DFT results

crystal; theory; remark; thermodynamic threshold energy at 0 K [eV]
WF4(NH2)⁻ formation by electron attachment to gas-phase WF5(NH2) with loss of a neutral fluorine atom; PBE0-D3(BJ)//ωB97X-D3(BJ); not checked against measurements; 2.92
the gas-phase dissociative electron attachment e⁻ + Ga(vinyl)2 → Ga(vinyl) + C2H3⁻; r²SCAN-D4//ωB97X-D3(BJ); not checked against measurements; 1.29